Calculated properties

GGA-PBEsol gives F2 S1 Sr2 [P-3m1] (remark: without LO-TO splitting) a highest-frequency Γ mode without LO–TO splitting of 284 cm-1.
HSE06 hybrid DFT predicts that Ge1 Li2 Se2 Te1 [Imm2] (biaxially strained by +3% in the (001) plane, cell otherwise fixed) has a calculated Eg of 1.7 eV.
GGA-PBEsol gives δ-AuSn [P6_3/mmc] (under uniaxial strain of +1% in the [11-20] direction) a calculated Eg of 0.0 eV. In the lab, unstrained AuSn (B8_1, P63/mmc) shows a band gap of 0 eV (a metal, no gap).
PBEsol+D3(BJ) predicts that Al3 La1 Si1 [I4mm] (with the lattice vectors of LaGaAl3) has a calculated Eg of 0.0 eV.